Calculated properties

[PBEsol] La2O4SSc2Se (Amm2) (remark: doubtful: the cell and its end members may not have kept one structure): ΔH_mix relative to LaScO2Se (Cmcm) and LaScO2S (Cmcm) = 2.839 meV/atom